Task: estimate the r2SCAN meta-GGA result for MnPd4W in P4/mmm (remark: not the ground state).
Answer: density of states within about 0.2 eV of the Fermi level 0.471 states/eV per atom, spin polarisation near the Fermi level 3.19 % and largest spin moment on one atom 4.082 μB